Benchmark for ScRh3C (Pm-3m)

Lattice constant a. Experiment gives 4.017 Å (filled Cu3Au type, slightly carbon-deficient ScRh3C1-x, in equilibrium with Rh and C). Calculations give 4.069 Å with r²SCAN and 4.046 Å with PBEsol.